Computed values

CH2CHCH2 adsorbed on Co(0001)
functional: rev-vdW-DF2
shortest C–Co bond length between adsorbate and surface: 1.97 Å
d_max(C-H) within the adsorbate: 1.13 Å
d_C–C of the adsorbed species: 1.45 Å

CHCCHCCH adsorbed on the Al/Co termination of CoAl(110)
functional: rev-vdW-DF2
shortest C–Co bond length between adsorbate and surface: 1.93 Å
shortest C–Al bond length between adsorbate and surface: 2.12 Å
length of the C–H bond in the adsorbed state: 1.10 Å
d_max(C-C) within the adsorbate: 1.42 Å